First-principles data

With r²SCAN+rVV10, we obtain for a surface Si atom (bonded to 3 O, and to I of the adsorbate; 1.6 Å below the adsorbate-free surface's top heavy atom) beside reacted HfI4 (inserted into a surface Si-O bond) on surface of dried amorphous SiO₂, with exposed Si atoms under strain and 1.4 free OH per square nanometre (adsorbed at an areal density of 0.69/nm²) (remark: one small patch, and a learned potential made the glass; the surface is metastable, as it has a lower form; other products may be lower) a shortest bond length Si-O of 1.63 Å, a longest bond length Si-O of 1.65 Å and a bond length Si-I (to the adsorbate) of 2.50 Å.